Simulation summary

CsBa3(CN2)(N3)F4 (Cmme), (001) surface by r2SCAN+rVV10 => semi-local DFT ionization potential (IP) 1.88 eV, electron affinity (semilocal DFT) -1.24 eV
rhombohedral silicon carbide (SiC) (R3m), (11-20) slab, against: water by r2SCAN+rVV10 => semi-local DFT ionization potential (IP) 5.99 eV, electron affinity (semilocal DFT) 3.66 eV [measured: SiC (phase not stated): ionisation energy 6.46 eV (p-type; sum of electron affinity and band gap), electron affinity 4 eV]
tetragonal LiAl2SbTe2 (I-4m2), (100) slab by r2SCAN+rVV10 => semi-local DFT ionization potential (IP) 5.36 eV, electron affinity (semilocal DFT) 3.74 eV
delafossite YCuO2 (R-3m), (01-12) surface, against: GaAs by r2SCAN+rVV10 => semi-local DFT ionization potential (IP) 4.68 eV, electron affinity (semilocal DFT) 1.79 eV
tetragonal Nb4SbO8(PO4)3 (P-4), (001) slab by r2SCAN+rVV10 => semi-local DFT ionization potential (IP) 9.20 eV, electron affinity (semilocal DFT) 6.00 eV
tetragonal Na4MoO4Te (P-42m), (101) slab, against: GaAs by r2SCAN+rVV10 => semi-local DFT ionization potential (IP) 4.46 eV, electron affinity (semilocal DFT) 1.96 eV
rhombohedral PbLa6HfO12 (lead lanthanum hafnium oxide) (R-3), (10-11) slab by r2SCAN+rVV10 (remark: about 0.7 eV more on a face of like energy) => semi-local DFT ionization potential (IP) 3.95 eV, electron affinity (semilocal DFT) 0.78 eV
monoclinic Cd2(SH)SBr (P21/m), (001) slab by r2SCAN+rVV10 => semi-local DFT ionization potential (IP) 7.10 eV, electron affinity (semilocal DFT) 4.82 eV
Ti3W(PO4)6 (R3), (11-23) surface by r2SCAN+U+rVV10 (remark: a learned potential puts a cut that couldn't be used 0.29 J/m² lower) => semi-local DFT ionization potential (IP) 8.91 eV, electron affinity (semilocal DFT) 5.88 eV
orthorhombic MnGeO4 (Pnma), (100) slab by r2SCAN+rVV10 => semi-local DFT ionization potential (IP) 8.33 eV, electron affinity (semilocal DFT) 6.49 eV
orthorhombic In4Al2S9 (indium aluminum sulfide) (Cmc21), (010) slab by r2SCAN+rVV10 => semi-local DFT ionization potential (IP) 6.92 eV, electron affinity (semilocal DFT) 4.75 eV
orthorhombic aluminum tetraoxycarbide (Al4CO4) (Cmc21), (100) slab by r2SCAN+rVV10 => semi-local DFT ionization potential (IP) 6.74 eV, electron affinity (semilocal DFT) 2.48 eV
hexagonal KLuO2 (potassium lutetium oxide) (P63/mmc), (0001) slab by r2SCAN+rVV10 => semi-local DFT ionization potential (IP) 1.22 eV, electron affinity (semilocal DFT) -3.04 eV
orthorhombic La2WO6 (lanthanum tungsten oxide) (P212121), (210) slab, against: InP by r2SCAN meta-GGA => semi-local DFT ionization potential (IP) 6.42 eV, electron affinity (semilocal DFT) 2.71 eV
orthorhombic Ge2Se3S (I212121), (101) slab by r2SCAN+rVV10 => semi-local DFT ionization potential (IP) 5.78 eV, electron affinity (semilocal DFT) 4.43 eV
GaCl3 (P21/c), (100) surface, against: GaAs by r2SCAN+rVV10 (remark: about 0.4 eV less on a face of like energy) => semi-local DFT ionization potential (IP) 8.42 eV, electron affinity (semilocal DFT) 3.97 eV